{"compound": "ScHf3Pt2", "system": "(110) film, about 8 Å thick (on the ordered crystal's own axes), with Ti for the outermost Sc", "method": "PBEsol", "density of states within about 0.2 eV of the Fermi energy [states/eV per atom]": 0.961, "spin polarization near the Fermi level [%]": 4.78, "largest on-site spin moment [μ_B]": 0.688}
{"compound": "Ba₆IrPt intermetallic", "space_group": "No. 148", "system": "(112̄0) slab, film 11.4 angstroms in thickness", "method": "HISS", "density of states within about 0.2 eV of the Fermi energy [states/eV per atom]": 0.806}
{"compound": "Ti₁₃Ni₂ intermetallic", "space_group": "No. 2", "system": "(110) slab, film 8.3 angstroms in thickness", "method": "r2SCAN+rVV10", "density of states within about 0.2 eV of the Fermi energy [states/eV per atom]": 1.223}
{"compound": "Zr₃PtPd₂Zn₃ intermetallic", "space_group": "No. 189", "system": "(101̄0) slab, film 6.2 angstroms in thickness", "method": "r2SCAN", "density of states within about 0.2 eV of the Fermi energy [states/eV per atom]": 0.956}
{"compound": "hafnium telluride (Hf₃Te₂)", "space_group": "No. 139", "system": "isolated sheet, 3 monolayers", "method": "HSE06+D3(BJ)", "density of states within about 0.2 eV of the Fermi energy [states/eV per atom]": 0.290}
{"compound": "TaZn₃ intermetallic", "space_group": "No. 194", "system": "(0001) slab, film 15.5 angstroms in thickness", "method": "r2SCAN+SOC", "density of states within about 0.2 eV of the Fermi energy [states/eV per atom]": 0.489}
{"compound": "Co5Se8", "space_group": "F-43m", "system": "(001) surface, 14.5 Å film", "method": "r2SCAN+rVV10", "density of states within about 0.2 eV of the Fermi energy [states/eV per atom]": 0.513}
{"compound": "CoPtPdNi intermetallic", "space_group": "No. 119", "system": "(100) slab, film 7.5 angstroms in thickness", "method": "r2SCAN", "density of states within about 0.2 eV of the Fermi energy [states/eV per atom]": 0.874, "spin polarization near the Fermi level [%]": -65.37, "largest on-site spin moment [μ_B]": 2.252}